4H-SiC (space group P6₃mc), Rh interstitial defect, 4H polytype, charge +2, spin 1/2, about Cs symmetry, nucleus: C with 4 Si at 1.86 to 2.01 Å and 1 Rh at 2.22 Å, 2.22 Å from the atom with the most spin / DFT-HSE06 / ¹³C hyperfine tensor eigenvalue with the smallest absolute value: 39.7 MHz / ¹³C hyperfine principal value A2 (intermediate in magnitude): 40.0 MHz / ¹³C hyperfine principal value Azz (largest in magnitude): 60.1 MHz / core-polarization contribution to the ¹³C isotropic hyperfine coupling constant: -5.75 MHz
C (space group Fd-3m), Ge on C's site next to N on C's site, charge 0, spin 1/2, about Cs symmetry, nucleus: C with 4 C at 1.53 to 1.54 Å, 3.72 Å from the atom with the most spin, mean of 2 alike / DFT-HSE06 / ¹³C hyperfine tensor eigenvalue with the smallest absolute value: 12.0 MHz / ¹³C hyperfine principal value A2 (intermediate in magnitude): 12.2 MHz / ¹³C hyperfine principal value Azz (largest in magnitude): 15.8 MHz / core-polarization contribution to the ¹³C isotropic hyperfine coupling constant: -0.77 MHz